Q: What does hybrid DFT (HSE06) give for NaLiPbGeS₄ (I4̄)?
A: The volume is 22.1 Å³ per atom.